Calculated properties

compound & symmetry & theory & volumetric mass density [g/cm³] & energy above the lowest-energy combination of other phases [meV per atom] \\
\hline
TiSnVO6 & P42nm & r²SCAN+U & 5.37 & 31 \\